DFT results

trigonal C₃MoSiTi in P3m1, Vac_C[0] (site 2 of 6), 48-atom cell | r2SCAN | density of states within about 0.4 eV of the Fermi level 0.201 states/eV per atom
hexagonal Mg₄Zn₃ in P6/mmm, Vac_Mg[0] (14-fold site), 42-atom cell | HSE06 | density of states within about 0.4 eV of the Fermi level 0.298 states/eV per atom
orthorhombic NiPdPt₅Sn in Pmmm | r2SCAN (remark: doubtful: the average over energy may be far from the value at the Fermi level itself, and can even change the other way) | density of states within about 0.4 eV of the Fermi level 1.175 states/eV per atom
orthorhombic AsS₂Y₃ in Immm, Sᵢ[0], 30-atom cell | HSE06 | density of states within about 0.4 eV of the Fermi level 0.275 states/eV per atom
rhombohedral Ag₂BaGa₂Mg₂ in R3̄m, Zn_Ga, 1 in 8 | PBEsol | density of states within about 0.4 eV of the Fermi level 0.526 states/eV per atom
hexagonal AlNi₂Ti in P6₃/mmc, Ti_Ni[0], 32-atom cell | mBEEF | density of states within about 0.4 eV of the Fermi level 0.679 states/eV per atom
orthorhombic Co₅Ni₃ in Cmmm, Pt_Co (site 1 of 3), 1 in 20 | PBEsol | density of states within about 0.4 eV of the Fermi level 1.109 states/eV per atom | spin polarisation near the Fermi level -65.09 % | net spin moment of the cell 39.83 μB | largest spin moment on one atom 1.722 μB
rhombohedral Sb in R-3m, Au substituting for Sb, 1 in 32 | MN12-SX | density of states within about 0.4 eV of the Fermi level 0.221 states/eV per atom